{"compound": "YOBr", "space_group": "C2/m", "method": "r2SCAN+D4, averaged at 300 K", "mean hole mass [mₑ]": 1.72}
{"compound": "LuNaO₂", "space_group": "R3̄m", "method": "r2SCAN, averaged at 300 K", "mean hole mass [mₑ]": 1.97}